DFT results

When O_i near the SiO2/4H-SiC(1-100) interface (distance to interface 2 = 0.1 Å, in a-SiO2, CN(Si) = 3 at q = +2, CN(Si) = 2 at q = -2) is calculated with TASK (remark: one site in one model; shallow levels aren't counted; includes a wider rearrangement of the stack; its rebonding leaves an atom further out short of a bond; the defect moves or rebonds away from this site; its depth differs with its charge), the stable charge state in the p-type limit (EF at the top of the 4H-SiC valence band) is 2 e and the equilibrium defect charge with EF aligned to the bottom of the conduction band of 4H-SiC is -2 e.